bare rutile TiO2(110), surface Ti atom (bonded to 5 O, and to F of the adsorbate; 1.2 Å below the adsorbate-free surface's top heavy atom; one of 2 alike) beside reacted MoF6 (split into F4MoO (with O from the slab, on O and Ti) and 2 × F (on Ti)), coverage 0.87 per nm² by r2SCAN on r2SCAN+rVV10 geometries (remark: other products may be lower) -> Bader charge of Ti (ground state) 2.32 e, Bader charge of Ti (with the core hole, counting its charge) 2.13 e, range of the initial-state Ti 2p3/2 shifts over the like atoms (highest less lowest) 0.21 eV